When the Pt (110)/WSi2N4 monolayer junction is calculated with r2SCAN+rVV10, the rigid work of separation is 0.753 J m⁻², the interlayer distance is 2.382 angstrom, the work function Φ of the contact is 5.351 eV and the change in vacuum level upon adsorption of the 2D material is -1.447 eV.
We ran r2SCAN+rVV10 with HSE06 band edges on P42/mnm RuO2(101) on I4/mmm Bi2O2Se(112) (remark: this method failed a lab check: a barrier's change between two metals on one substrate) and found that its barrier height ΦBp is 0.73 eV.
When a Ti3Sb/H-terminated diamond (110) stack is calculated with r²SCAN, the interfacial energy σ is -0.37 J m⁻².
When a cubic ZrW2 (100) contact on trigonal CaSb2O6 (10-12) is calculated with r2SCAN+rVV10 with HSE06 band edges (remark: this method failed a lab check: a barrier's change between two metals on one substrate), the barrier height ΦBn is 0.41 eV and the barrier height ΦBp is 4.40 eV.